[PBE] Mg2CdPI2Cl (space group P4/mmm): volume = 27.0 Å³ per atom